Calculated properties

1. double perovskite Sr<sub>2</sub>MgWO<sub>6</sub> [I4/m]: derived from a search for surface states (r2SCAN) (remark: may differ on a face or cut of like energy) surface-to-bulk band gap ratio (semilocal DFT) 85 %
2. In<sub>2</sub>GeS<sub>4</sub> [C2/m]: derived from a search for surface states (r2SCAN) surface-to-bulk band gap ratio (semilocal DFT) 100 %
3. AlTaO<sub>4</sub> [C2/m]: derived from a search for surface states (r2SCAN) (remark: may differ on a face or cut of like energy) surface-to-bulk band gap ratio (semilocal DFT) 92 %
4. zinc-blende AlAs [F-43m]: derived from a search for surface states (r2SCAN+rVV10) surface-to-bulk band gap ratio (semilocal DFT) 73 %
5. Sr<sub>2</sub>GeS<sub>4</sub> [P2<sub>1</sub>/m]: derived from a search for surface states (r2SCAN) surface-to-bulk band gap ratio (semilocal DFT) 100 %